Within MS-B86bl, Ti3Ru2Ga (P4/mmm) is found to have a ΔH_f of -0.67 eV/atom.